crystal; space group; case; functional; remark; result
θ-aluminium oxide; -; N_O-N_O complex, charge -1, spin 1/2, on the O site with 3 Al at a mean 1.79 Å and the O site with 3 Al at a mean 1.79 Å, about C2h symmetry, nucleus: O with 3 Al at 1.75 to 1.90 Å, 2.81 Å from the atom with the most spin, mean of 4 alike; r2SCAN on HSE06 geometries; this charge is never the stable one; "oxygen-17 quadrupole coupling constant (QCC) 2.81 MHz; integrated spin magnetization in the atom's Voronoi volume 0.005 electrons"
amorphous InGaZnO_x (In/Ga/Zn molar ratio 1/4/1); -; metal atom (of those within 4 Å) whose 1s level changes most at interstitial H (charge +1); r2SCAN; "such values missed their lab check; a learned potential made the glass; some sites include a lasting rearrangement of the glass"; "greatest absolute value of e²qQ/h (C_Q) for ⁷¹Ga among 24 such sites occupied by gallium 38.1 MHz; 1σ dispersion of the absolute quadrupole coupling constant C_Q of gallium-71 over 24 sites occupied by gallium 6.0 MHz; ⁷¹Ga mean absolute C_Q over 15 sites bonded to 4 O 18.7 MHz; ⁷¹Ga mean absolute C_Q over 9 sites bonded to 5 O 20.3 MHz"
C_N-doped cubic BN (F-43m) at 3.12% N-site occupancy (2.7×10^21 cm^-3); -; periodic impurity array (q = 0), undoped r2SCAN latt. params., site sym. -43m, w/o SOC; LAK on r2SCAN geometries; "not checked against measurements; another form is close in energy, and other methods may prefer it"; "Fermi level depth below the valence band maximum (undoped host, rigid-band approximation, same hole concentration) 0.327 eV; electronic density of states at EF from the undoped band structure, held rigid with the same number of valence band holes 1.2e+22 per eV per cm³"
protonolysis reaction RhCl(PF₃)₂(g) + H₂O₂(g) → Rh(OOH)(PF₃)₂(g) + HCl(g); -; -; collision-limit rate theory on ωB97M-V//ωB97X-D3(BJ); "this method missed its lab check on rates; no saddle was found, and the real rate may be far lower"; "upper-bound log₁₀[k∞(100 °C)/(cm³ molec⁻¹ s⁻¹)] -14.6; upper-bound log₁₀[k∞(200 °C)/(cm³ molec⁻¹ s⁻¹)] -13.7; upper-bound log₁₀[k∞(300 °C)/(cm³ molec⁻¹ s⁻¹)] -13.1; upper-bound log₁₀[k∞(400 °C)/(cm³ molec⁻¹ s⁻¹)] -12.7"
non-crystalline In-Zn oxide of metal composition In:Zn = 1:1; -; "O atom (neighbours Zn at 1.85 Å (which has 3 O), Zn at 2.01 Å (4 O), Zn at 2.07 Å (4 O), In at 2.09 Å (5 O); 3.67 Å from the defect) at an O vacancy (charge +2; the missing O was bonded to 1 In and 2 Zn; nearest metals Zn at 2.0 Å, In at 2.1 Å, Zn at 2.4 Å, Zn at 3.4 Å and Zn at 3.4 Å), convolved with a 1 eV broadening function, energies calibrated on the observed peak of ZnO"; r2SCAN with half a core hole; "such values missed their lab check; a learned potential made the glass; includes a lasting rearrangement of the glass"; "O K-edge onset energy (σ = 0.25 Mb) 531.64 eV; O K-edge absorption centroid position in the 528–548 eV window 538.88 eV; photon energy of the 1st of 4 absorption maxima at the oxygen K edge 533.8 eV; energy position of oxygen K-edge XANES peak 2 of 4 536.8 eV; position of the 3rd of 4 oxygen K-edge X-ray absorption peaks 543.3 eV; position of the 4th of 4 absorption peaks at the O K edge 545.4 eV"
SiO₂/GaN stack with interfaces on the polar GaN faces; -; "N atom (bonded to 4 Ga at 1.91 to 1.99 Å; 2.1 Å from the defect's centre; 1.5 Å into the GaN from the interface at the Ga face (0001) of GaN) at a Ga dangling bond (backed by three N) with added O (charge -1; 0.2 Å into the GaN from the interface at the Ga face (0001) of GaN) in a stack"; HSE06 ΔSCF; "atoms' shifts narrowly missed their lab check; one small model of the interface"; N 1s core-level shift relative to the mean binding energy inside defect-free GaN -0.77 eV
1T-hafnium disulphide; P3̄m1; Feᵢ; r2SCAN+rVV10 with HSE06 band edges; a lower state may be missing; "zero-phonon energy for hole capture at a centre of charge +1 1.13 eV; dFC (hole capture, initial charge state +1) 0.28 eV; spectral width of the emission at room temperature (h⁺ capture, initial q = +1) 0.28 eV"
Be-doped InAlP₂ (P-4m2, 6.25% of Al sites substituted, 6.8×10²⁰ cm⁻³); -; chemically ordered alloy, periodic neutral impurities, r2SCAN lattice of the undoped host, spin-orbit coupling neglected; TASK on r2SCAN geometries; "the same calculation in HSE06 missed its lab check; the band edge that is followed isn't the host's outermost in this method"; calculated doping-induced band gap change between the host-like band edges -0.013 eV
wurtzite AlN; P63mc; Be on Al's site next to interstitial H, charge 0, atom: N with 1 H at 1.02 Å and 3 Al at 1.89 Å, 1.0 Å from the defect; HSE06 ΔSCF on r2SCAN geometries; such values missed their lab check; N 1s binding energy shift with respect to the pristine bulk 0.96 eV
gallium(III) arsenide (GaAs); -; Se_As-V_Ga complex, charge 0, spin 1, about Cs symmetry, nucleus: Ga with 4 As at 2.44 to 2.47 Å, 2.44 Å from the atom with the most spin, mean of 2 alike; HSE06; the ground state is unsure; "integrated spin magnetization in the atom's Voronoi volume 0.012 electrons; integrated s spin density inside the atomic PAW sphere -0.003 electrons; site-projected net spin of p character (PAW sphere) 0.003 electrons; Nd↑ − Nd↓ in the atom's PAW sphere 0.007 electrons"
lithium fluoride (LiF); Fm3̄m; sheared along [112̄] on (111), cell otherwise free to relax; RPBE; past the first instability in r2SCAN; "shear stress (true) at 21% applied shear strain 5.53 GPa; shear stress (true) at 24.5% applied shear strain 6.01 GPa; shear stress (true) at 28% applied shear strain 6.36 GPa; shear stress (true) at 31.5% applied shear strain 6.54 GPa; shear stress (true) at 35% applied shear strain 6.62 GPa; shear stress (true) at 38.5% applied shear strain 6.57 GPa"
AlH(ads) → Al(ads) + H(ads) on Ni₂Al₃(101̄1) (Al termination); -; -; rev-vdW-DF2; -; "d(Al–H) at the transition state for the bond being cleaved 2.78 Å; abs(ν_imag) at the TS, rigid slab 359 1/cm; total net Bader charge of the adsorbed species in the TS geometry -0.64 e; E_ZPE(TS) − E_ZPE(IS) -0.04 eV"
monoclinic zirconium oxide; P2₁/c; Ga_Zr, M_tot = 3 μ_B at q = +2, M_tot = 2 μ_B at q = +1; DD-r2SCAN; "the same atoms are lower as another defect; the host itself traps this carrier about as well"; "E(2+/+) - E_VBM 0.70 eV; E_CBM - E(2+/+) 5.31 eV"
amorphous In-Ga-Zn oxide (In:Ga:Zn = 2:3:1); -; "Zn atom (bonded to 5 O; 3.86 Å from the defect) at an O vacancy with one H 3.9 Å away (charge -1; as H on metal; the missing O was bonded to 1 In, 2 Ga and 1 Zn; the metals nearest to the vacant site are Zn at 1.5 Å, Ga at 1.8 Å, Ga at 2.1 Å, Zn at 2.6 Å and In at 3.6 Å)"; HSE06 on r2SCAN geometries; "such values missed their lab check; a learned potential made the glass; metals trap two of the electrons, and in HSE06 such forms are almost never as stable as charge +1; the sign means little, as η is near 1"; QCC C_Q for Zn-67 19.0 MHz
tetragonal PbTiO3; P4mm; Er on Ti's site, with the pure elements as reservoirs; r2SCAN with HSE06 band edges; "the guest's 4f shell is frozen; not checked against measurements"; "midgap formation energy 0.38 eV; equilibrium charge state for a mid-gap Fermi level -1 e"
amorphous hydrogenated silicon-rich nitride (SiN:H) with 13 atomic percent hydrogen (simulation cell Si₅₂N₅₆H₁₆); -; reaction Si-Si + HCl → Si-Cl + H-Si of one molecule with one Si-Si bond, for one 2.28 Å bond taken as typical, between an attacked Si with 2 N and 2 Si nearest neighbours and a leaving Si with 2 N and 2 Si at 86°, 102° and 119° to the bond; r2SCAN+rVV10; "this method missed its lab check on reaction energies; the glass is a bond-switching model; other bonds change too; the attacked bond doesn't fully break"; net reaction energy E_rxn (reference: molecule in vacuum and empty glass matrix, negative values favorable) 0.67 eV
HZO (HfZrO₄); Pc; W_Hf-Oᵢ complex, polar orthorhombic phase, Hf and Zr in alternate (001) planes, charge +1, spin 1/2, about C1 symmetry, nucleus: O with 1 W at 1.95 Å, 1 O at 1.97 Å and 2 Zr at 2.31 to 2.53 Å, part of the defect and with the most spin; PBEsol on HSE06 geometries; this charge is never the stable one; "isotropic hyperfine parameter a for ¹⁷O -29.4 MHz; ¹⁷O anisotropic HFCC A_aniso (A∥ = A_iso + 2A_aniso) -81.6 MHz; oxygen-17 quadrupole coupling constant (QCC) -5.16 MHz; integrated spin magnetization in the atom's Voronoi volume 0.511 electrons"
(2×1) Si(001) with H termination everywhere else; -; "band of the Si-Cl stretch of Cl bonded to Si (one mode per cell) at the reacting site before the step Cl* + H* → HCl(g) (with one atom from each of two neighbouring top atoms that aren't dimerised (SiH-Cl and SiH-H); each site atom also has an outer H), cell area 2.4 nm²"; r2SCAN+rVV10; not checked against measurements; IR intensity per cell with the field normal to the surface 25 km/mol
α-cristobalite SiO₂(101) slab bearing 4.9 single silanols (≡Si-OH) per square nanometer of surface; -; "band of the Hf-Cl stretch of Cl bonded to Hf (the higher in wavenumber of 2 such; one mode per cell) at the reacting site after the step O-HfCl3* + N2H4 → O-HfCl2(NHNH2)* + HCl (earlier: HfCl4 binds at O-H and loses Cl as HCl), cell area 1.6 nm²"; PBEsol; "not checked against measurements; another conformer than in r2SCAN+rVV10; the product may have lower forms; less sure, as it couples to atoms that were held"; IR intensity per cell with the field normal to the surface 5.8 km/mol
InF3(01-12); -; ligand transfer F* + CCl4 → Cl* + CFCl3, which hands Cl to a top In atom (originally bonded to 6 F), 1.17 nm² cell; rev-vdW-DF2//r2SCAN+rVV10; "not checked against measurements; includes a rearrangement after desorption"; desorption energy of the volatile product -0.09 eV
cobalt (Co); Fm3̄m; Mn on one Co site paired with F displaced from the center of a second, vacant Co site, 108-site cell, d_pair = 3.76 Å, site-to-site distance 4.30 Å, 2 host neighbors in common, CN(F–Co) = 4; r2SCAN; -; "relaxation volume change ΔV_rel on pairing 0.1 Å^3; largest shift in position of any host atom 0.08 Å; Mn Bader charge 0.50 e; minimum Mn-Co distance 2.52 Å; displacement of Mn from the ideal lattice site 0.01 Å; F Bader charge -0.75 e"
non-crystalline In-Zn oxide of metal composition In:Zn = 2:1; -; "Zn atom (neighbours O at 1.83, 1.84 and 1.93 Å; nearest metal Zn at 3.13 Å; 2.41 Å from the defect) at an O vacancy (charge +2; the missing O was bonded to 1 In and 3 Zn; nearest metals Zn at 1.9 Å, Zn at 2.3 Å, Zn at 2.4 Å, In at 2.5 Å and In at 3.3 Å)"; HSE06 on r2SCAN geometries; "such values missed their lab check; a learned potential made the glass"; "QCC C_Q for Zn-67 60.6 MHz; electric field gradient asymmetry parameter 0.43"
gaseous Sc(iPr)Cl2; -; name: dichloro(isopropyl)scandium; binary-encounter-Bethe (BEB) theory on Hartree-Fock orbitals with an ωB97M-V threshold; not checked against measurements; "electron-impact ionization rate constant (Maxwellian EEDF, Te = 2 eV) 4.2e-16 m³/s; electron-impact ionization rate constant (Maxwellian EEDF, Te = 3 eV) 3.4e-15 m³/s; electron-impact ionization rate constant (Maxwellian EEDF, Te = 5 eV) 2.3e-14 m³/s; electron-impact ionization rate constant (Maxwellian EEDF, Te = 10 eV) 1.2e-13 m³/s"
uncovered (111) face of Y₂O₃ in its bixbyite form; -; "C atom (in CH3O; bonded to 3 H and O) of reacted MeOH (split into CH3O (on Y) and H (on O)), 0.52 nm⁻² coverage"; HSE06 ΔSCF on r2SCAN+rVV10 geometries; "its lab check passed, but had no case like this; other products may be lower"; C 1s BE (vs. E_vac of the adsorbate-free surface, one-point calibration to experiment) 291.32 eV
non-crystalline In-Zn oxide of metal composition In:Zn = 1:2; -; "Zn atom (neighbours O at 1.95, 1.96 and 2.03 Å; H at 1.60 Å; nearest metal Zn at 2.69 Å; 1.6 Å from the defect) at interstitial H (charge -1; as H on metal; nearest metals Zn at 1.6 Å, In at 1.8 Å, Zn at 2.4 Å, Zn at 2.9 Å and Zn at 3.1 Å)"; LAK ΔSCF on r2SCAN geometries; "not checked against measurements; a learned potential made the glass; usually not the lowest form at this charge; without the cell's charged background, about 0.2 eV higher per unit of positive charge"; EB(Zn 2p) − ⟨EB(Zn 2p, defect-free film)⟩ 0.06 eV
product complex (PC) for the ligand exchange ZrHCl₃(g) + SiH₄(g) → ZrH₂Cl₂(g) + SiH₃Cl(g); -; in the singlet electronic state; ωB97X-D3(BJ); -; "r(Si–Cl) for the bond made in the reaction 2.11 Å; Mayer bond order of the Si–Cl bond formed in the reaction 0.93"
reaction chd* → cyclo[CH2CHCHCHCHCH]* + H* on Ru(0001) precovered with 11.8 H per nm²; -; 1.02 nm² cell, chd: 1,3-cyclohexadiene; optB88-vdW//rev-vdW-DF2; "the same calculation in rev-vdW-DF2 missed its lab check on clean surfaces' barriers; any barrier to entering the layer is left out"; ETS − E(gas-phase reactant) -1.24 eV
zircon (ZrSiO₄); -; Moᵢ, in the lowest-lying minimum on its diffusion path; HSE06; "the supercell may bias an open shell's anisotropy; not checked against measurements"; "algebraically smallest eigenvalue of Pij, the elastic dipole tensor, in the +2 charge state with EF at the valence-band edge (positive if the crystal expands) 12.5 eV; intermediate principal double-force moment of the defect (elastic dipole, positive = expansive), charge +2, Fermi level at the top of the valence band 12.7 eV; highest elastic dipole principal value for the defect with charge +2, Fermi level at the top of the valence band (expansion positive) 25.4 eV"
non-crystalline In-Ga oxide of metal composition In:Ga = 3:1; -; "O atom (bonded to 3 In; 3.95 Å from the defect) at interstitial H (charge -1; as a hydroxyl; nearest metals In at 2.4 Å, In at 2.6 Å, In at 2.8 Å, In at 2.8 Å and In at 3.5 Å)"; HSE06 on r2SCAN geometries; "such values missed their lab check; a learned potential made the glass; it may ionize in a larger cell; metals trap two of the electrons, and in HSE06 such forms are almost never as stable as charge +1; includes a lasting rearrangement of the glass"; C_Q(¹⁷O) 4.22 MHz
rhodium aluminide (RhAl); Pm3̄m; Re_Rh, Δμi ≤ 0 and vacancy E_f ≥ 0 as the only bounds on the rich limits, no limits from other compounds; PBEsol on r2SCAN geometries; not checked against measurements; "defect formation energy of dissolved Re, Rh-rich chemical potentials, bulk Re reference 1.81 eV; defect formation energy of dissolved Re, Al-rich chemical potentials, bulk Re reference -0.13 eV"
gaseous RhCl2Br; -; name: bromodichlororhodium; binary-encounter-Bethe (BEB) theory on G0W0 levels//ωB97X-D3(BJ); "not checked against measurements; a ground state's spin is unsure"; "peak electron-impact total ionization cross section (TICS) 16.7 Å²; electron energy E_max at peak ionization cross section 70 eV"
InGaZnO₄ (R3m) containing 1.4×10²¹ cm⁻³ of As_Zn defects (11.1% of Zn sites); -; layer-segregated Ga–Zn crystal, periodic neutral dopants, host r2SCAN lattice, Wyckoff site symmetry 1, SOC off; r2SCAN; "the same calculation in HSE06 missed its lab check; another form is close in energy, and other methods may prefer it"; "rigid-band optical mass m*_opt along c of the undoped crystal at matched electron density 0.519 m_0; basal-plane (⊥ c) electron conductivity mass of the pristine host under equivalent rigid-band n-type doping 0.444 m_0"